Calculated properties

KTl2Co2F7 [C2] | r2SCAN+U | magnetization M: 0.00 μB per atom
Zr2Cr4Ge3C3 [C2/c] | r2SCAN | magnetization M: 0.00 μB per atom
CdUBr6 [C2/m] | r2SCAN+rVV10 | magnetization M: 0.25 μB per atom
Li5Co3O8 [C2/m] | r2SCAN+U | magnetization M: 0.00 μB per atom
Li2WF6 [P4_2/mnm] | r2SCAN+U | magnetization M: 0.22 μB per atom
Y2Fe17C2 [C2/m] | r2SCAN | magnetization M: 2.00 μB per atom
TcCl4F [P-1] | r2SCAN+rVV10 | magnetization M: 0.00 μB per atom
ScTa4Ru5 [P4/mmm] | r2SCAN | magnetization M: 0.14 μB per atom
Ta5W4Fe [P4/mmm] | r2SCAN | magnetization M: 0.00 μB per atom
RbNpO3 [Pm-3m] | r2SCAN | magnetization M: 0.40 μB per atom
Rb2GaPuBr6 [P2_1/c] | r2SCAN+U | magnetization M: 0.00 μB per atom
La4BiSb2 [I-42d] | r2SCAN+rVV10 | magnetization M: 0.21 μB per atom
FrTcF6 [R-3m] | r2SCAN | magnetization M: 0.25 μB per atom
Tl3MnAl2Te6 [C2/m] | r2SCAN+rVV10 | magnetization M: 0.36 μB per atom
La3Mn2Ga9 [Immm] | r2SCAN | magnetization M: 0.00 μB per atom
Sc8O2N [P-3m1] | r2SCAN | magnetization M: 0.00 μB per atom